First-principles data

Pt₂CuGa (I4/mmm) by HISS+SOC => theoretical band gap 0.00 eV
(0001) Sc₄Pd₂Al surface (R3̄m), 22.0 Å film by LDA => theoretical band gap 0.00 eV
Pd₄AuZn₅ (P4/mmm) by r2SCAN => theoretical band gap 0.00 eV
BaMnIrAs2 (I-4m2), (100) surface, 5.9 Å film by PBEsol+DMFT (remark: not the ground state) => theoretical band gap 0.00 eV
(1 1 0) CsPSSe₂ surface (Immm), 22.7 Å film by HSE06 => theoretical band gap 2.48 eV
(0 1 0) CaNbBi₂O₈ surface (Cmmm), 7.1 Å film by r2SCAN => theoretical band gap 0.00 eV
(1 0 0) BaRuIrGe₂ surface (I4̄m2), 4.3 Å film by r²SCAN+SOC => theoretical band gap 0.00 eV
(1 1 1) WMo surface (Fd3̄m), 10.9 Å film by HSE06 => theoretical band gap 0.00 eV
(1 1 0) AgZnGa surface (I4mm), 12.2 Å film by HSE06 => theoretical band gap 0.00 eV
MgC2 (P42/mnm) by HSE06 => theoretical band gap 3.79 eV
KCN (potassium cyanide) (Pmmn), (0 0 1)-oriented surface, 10.5 Å film by r2SCAN => theoretical band gap 5.19 eV
(1 1 0) SrYAgSSe₂ surface (Cmcm), 11.8 Å film by HSE06 => theoretical band gap 2.56 eV
(0 0 1) CuIrS₂ surface (C2/m), 12.2 Å film by PBEsol => theoretical band gap 0.26 eV
(1 0 0) In₂PAs surface (Pmn2₁), 6.3 Å film by r2SCAN => theoretical band gap 0.83 eV
Rh₂Pt (I4/mmm) by HSE12 => theoretical band gap 0.00 eV
(1 1 0) LaAgZn₂ surface (Fm3̄m), 12.1 Å film by HSE06 => theoretical band gap 0.00 eV